First-principles data

Ag₃CaSr₂(10-10) (space group P-3m1), t_film = 9.3 Å by DFT-r2SCAN => surface energy per unit area 0.63 J/m^2